At the r2SCAN+rVV10 level, the reaction GeH2* → Ge* + H2(g) (elimination from an adsorbed fragment; the group's H leaves with one of its own H atoms) bridging the two atoms of one dimer (Ge and Ge) on (001)-(2×1) surface of Ge, clean away from the reaction site (2.56 nm² surface cell) (remark: the surface rearranged as it relaxed) shows a d(H–H) at the TS (bond formed) of 1.01 angstrom, a R(Ge-H) in the transition-state geometry, shorter of the two bonds broken of 1.72 angstrom, a R(Ge-H) in the transition-state geometry, longer of the two bonds broken of 1.81 angstrom and a lower bound on ν<sub>imag</sub> at the transition state of 749 1/cm.

According to r2SCAN+rVV10, the reaction O-H* + SiH3(nBu) → O-SiH2(nBu)* + H2 (SiH3(nBu) = butylsilane) on amorphous Al<sub>2</sub>O<sub>3</sub> with 7.2 OH/nm² (1.11 nm² supercell) (remark: one patch of a glass that a learned potential made; the slab has a lower form) has a H-H separation at the saddle point (bond formed in the reaction) of 1.00 angstrom, a Si–O separation at the saddle point for the bond that forms of 1.66 angstrom, an O–H separation at the saddle point for the bond that breaks of 1.22 angstrom, a Si–H separation at the saddle point for the bond that breaks of 1.72 angstrom, a TS imaginary frequency (lower bound) of 457 1/cm and a zero-point vibrational energy (ZPVE) correction to the transition-state energy vs separated reactants of -0.02 eV.

At the r2SCAN+rVV10 level, the reaction H* + H* → H2(g) (recombinative desorption) at neighbouring atoms of two dimers in one row (Ge-H and Ge-H) on otherwise clean Ge(001)-2×1, with one C atom as the first atom's partner in its dimer (2.56 nm² cell) shows a d(H–H) at the TS (bond formed) of 1.02 angstrom, a R(Ge-H) in the transition-state geometry, shorter of the two bonds broken of 1.86 angstrom, a R(Ge-H) in the transition-state geometry, longer of the two bonds broken of 1.87 angstrom and a lower bound on ν<sub>imag</sub> at the transition state of 859 1/cm.

According to r2SCAN+rVV10, the reaction H* + H* → H2(g) (recombinative desorption) at the two atoms of one dimer (Si-H and Si-H) on otherwise Cl-covered Si(001)-2×1 (2.36 nm² cell) has a d(H–H) at the TS (bond formed) of 0.98 angstrom, a R(Si-H) in the transition-state geometry, shorter of the two bonds broken of 1.67 angstrom, a R(Si-H) in the transition-state geometry, longer of the two bonds broken of 2.10 angstrom and a lower bound on ν<sub>imag</sub> at the transition state of 899 1/cm.

At the r2SCAN+rVV10 level, the reaction N-H* + PH2(tBu) → N-PH(tBu)* + H2 (PH2(tBu) = (tert-butyl)phosphine) on amorphous Si<sub>2</sub>N<sub>2</sub>O slab bearing NH<sub>2</sub> (1.7 nm⁻²), OH (3.4 nm⁻²) and NH (3.4 nm⁻²) (1.18 nm² supercell) (remark: one patch of a glass that a learned potential made; the slab has a lower form) shows a H-H separation at the saddle point (bond formed in the reaction) of 1.75 angstrom, a P–N separation at the saddle point for the bond that forms of 1.88 angstrom, a N–H separation at the saddle point for the bond that breaks of 1.04 angstrom, a P–H separation at the saddle point for the bond that breaks of 2.01 angstrom and a TS imaginary frequency (lower bound) of 283 1/cm.

According to r2SCAN+rVV10, the reaction O-H* + GeH4 → O-GeH3* + H2 on amorphous SiO2 with 4.1 OH per nm² (1.45 nm² cell) (remark: one patch of a glass that a learned potential made; the slab has a lower form) has a H-H separation at the saddle point (bond formed in the reaction) of 0.78 angstrom, a Ge–O separation at the saddle point for the bond that forms of 2.75 angstrom, an O–H separation at the saddle point for the bond that breaks of 1.84 angstrom, a Ge–H separation at the saddle point for the bond that breaks of 2.18 angstrom, a TS imaginary frequency (lower bound) of 165 1/cm and a zero-point vibrational energy (ZPVE) correction to the transition-state energy vs separated reactants of 0.00 eV.

According to r2SCAN+rVV10, the reaction H* + H* → H2(g) (recombinative desorption) at two neighbouring top atoms (Ga-H and Ga-H) on H-covered GaN(0001), strained by +1.5% in its plane (H on three top atoms in four, 1.08 nm² cell) has a d(H–H) at the TS (bond formed) of 0.77 angstrom, a R(Ga-H) in the transition-state geometry, shorter of the two bonds broken of 2.47 angstrom, a R(Ga-H) in the transition-state geometry, longer of the two bonds broken of 2.48 angstrom and a lower bound on ν<sub>imag</sub> at the transition state of 356 1/cm.

At the r2SCAN+rVV10 level, the reaction H* + H* → H2(g) (recombinative desorption) at the two atoms of one dimer (Si-H and Si-H) on otherwise uncovered Si(001)-2×1 surface, one P atom buried just below the reacting site (2.36 nm² surface cell) shows a d(H–H) at the TS (bond formed) of 0.97 angstrom, a R(Si-H) in the transition-state geometry, shorter of the two bonds broken of 1.68 angstrom, a R(Si-H) in the transition-state geometry, longer of the two bonds broken of 2.08 angstrom and a lower bound on ν<sub>imag</sub> at the transition state of 891 1/cm.

At the r2SCAN+rVV10 level, the reaction Si-H* + BuSH → Si-SBu* + H2 (BuSH = butanethiol) on hydrogen-passivated Si<sub>0.5</sub>Ge<sub>0.5</sub>(100)-(2×1) surface with a single H on every dimer atom (1.22 nm² supercell) (remark: one random arrangement of the alloy) shows a H-H separation at the saddle point (bond formed in the reaction) of 1.13 angstrom, a S–Si separation at the saddle point for the bond that forms of 2.41 angstrom, a Si–H separation at the saddle point for the bond that breaks of 1.69 angstrom, a S–H separation at the saddle point for the bond that breaks of 1.56 angstrom and a TS imaginary frequency (lower bound) of 1163 1/cm.

At the r2SCAN+rVV10 level, the reaction H* + H* → H2(g) (recombinative desorption) at neighbouring atoms of two dimers in one row (Ge-H and Ge-H) on H-covered Ge(001)-2×1, with one Ga atom as the first atom's partner in its dimer (no H on Ga, 2.56 nm² cell) shows a d(H–H) at the TS (bond formed) of 0.94 angstrom, a R(Ge-H) in the transition-state geometry, shorter of the two bonds broken of 1.93 angstrom, a R(Ge-H) in the transition-state geometry, longer of the two bonds broken of 1.93 angstrom and a lower bound on ν<sub>imag</sub> at the transition state of 233 1/cm.

At the r2SCAN+rVV10 level, the reaction H* + H* → H2(g) (recombinative desorption) at two neighbouring top atoms (Ga-H and Ga-H) on H-terminated Al<sub>0.25</sub>Ga<sub>0.75</sub>N(0001) (three-quarters of the surface atoms H-terminated, A = 1.04 nm² per cell) (remark: one random arrangement of the alloy) shows a d(H–H) at the TS (bond formed) of 0.78 angstrom, a R(Ga-H) in the transition-state geometry, shorter of the two bonds broken of 2.40 angstrom, a R(Ga-H) in the transition-state geometry, longer of the two bonds broken of 2.41 angstrom and a lower bound on ν<sub>imag</sub> at the transition state of 394 1/cm.

At the r2SCAN+rVV10 level, the reaction H* + H* → H2(g) (recombinative desorption) at neighbouring atoms of two dimers in one row (Si-H and Si-H) on H-covered Si(001)-2×1, with one Sb atom as the first atom's partner in its dimer (no H on Sb, 2.36 nm² cell) shows a d(H–H) at the TS (bond formed) of 0.80 angstrom, a R(Si-H) in the transition-state geometry, shorter of the two bonds broken of 2.27 angstrom, a R(Si-H) in the transition-state geometry, longer of the two bonds broken of 2.27 angstrom and a lower bound on ν<sub>imag</sub> at the transition state of 351 1/cm.

At the r2SCAN+rVV10 level, the reaction N-H* + SiH(NMe2)3 → N-Si(NMe2)3* + H2 (SiH(NMe2)3 = tris(dimethylamino)silane) on a-Si<sub>3</sub>N<sub>4</sub> with 4.3 NH<sub>2</sub>/nm² and 4.3 NH/nm² (1.16 nm² supercell) (remark: one patch of a glass that a learned potential made; the slab has a lower form) shows a H-H separation at the saddle point (bond formed in the reaction) of 1.19 angstrom, a Si–N separation at the saddle point for the bond that forms of 1.86 angstrom, a N–H separation at the saddle point for the bond that breaks of 1.18 angstrom, a Si–H separation at the saddle point for the bond that breaks of 1.91 angstrom and a TS imaginary frequency (lower bound) of 1034 1/cm.